{"formula": "HfAl₃", "sg": "I4/mmm", "case": "tetragonal D0_22, Al excess of 0.2 at.%", "xc": "PBEsol + dilute-defect thermodynamics", "remark": "the same calculation in r2SCAN missed its lab check on diffusion in compounds; a lower path may exist", "effective activation energy for divacancy-mediated diffusion along the c axis at 300 °C (formation + migration) [eV]": 5.07, "effective diffusion activation energy, interstitial Hf, c direction, 300 °C, including formation and migration contributions [eV]": 6.15}